{"formula": "clean Ir(111) surface", "case": "surface Ir atom (bonded to 9 Ir, and to Cu of the adsorbate; level with the adsorbate-free surface's top heavy atom; one of 3 alike) beside the adsorbed product of the step Cu(acac)2 → Cu(acac)* + acac*, coverage 0.98 × 10¹⁴ cm⁻²", "xc": "RPBE ΔSCF on r2SCAN+rVV10 geometries", "remark": "its lab check passed, but had no case like this; the product may have lower forms", "Ir 4f7/2 binding energy (referenced to the Fermi level, calibrated to one measured line) [eV]": 60.37, "Ir 4f7/2 relative binding energy (substrate line set to zero) [eV]": -0.44}